| crystal | system | theory | remark | d(S-H), q = 0 [Å] | harmonic S-H bond-stretching frequency, q = 0 [cm⁻¹] | anharmonic ν(S-H), q = 0 [cm⁻¹] | harmonic S-D stretching-mode wavenumber in the 0 charge state [cm⁻¹] | anharmonic ν(S-D), q = 0 [cm⁻¹] |
|---|---|---|---|---|---|---|---|---|
| SiO2 on fully strained Si0.75Ge0.25(001) (a∥ = a_Si) | Si dangling bond (backed by two Si and one Ge, a model of the Pb1 centre) with added SH near the interface, 1.0 Å from interface 1 on the Si0.75Ge0.25 side | r²SCAN | one site in one model; the passivant also bonds to other atoms; its depth differs with its charge; this method missed its lab check | 1.349 | 2624 | 2527 | 1884 | 1834 |